orthorhombic TiBr2F [No. 71] | r²SCAN+U+rVV10 | main component Vzz of the EFG tensor at Ti: 5.06 ×10²¹ V/m² | (Vxx − Vyy)/Vzz at the Ti site: 0.04 | magnitude of e²qQ/h at the Ti site: 30.2 MHz | highest nuclear quadrupole resonance frequency of titanium: 6.48 MHz | main component Vzz of the EFG tensor at Br: -14.2 ×10²¹ V/m² | (Vxx − Vyy)/Vzz at the Br site: 0.30
orthorhombic BaCaNi3Ge2 [No. 51] | DFT (r2SCAN) | 450 nm reflectance: 46 % | 550 nm reflectance: 50 % | 633 nm reflectance: 50 % | 650 nm reflectance: 52 %
orthorhombic Rb4NiSbCl12 [No. 65] | r²SCAN+U+rVV10 | μ_0M_s: 0.024 T
monoclinic Hf2ZrTaN4 [No. 10] | DFT (r2SCAN) | CIELAB lightness L*: 95 | CIE 1976 a* coordinate: -1 | b* coordinate in CIELAB colour space: 5 | chroma in the CIE L*a*b* colour space: 5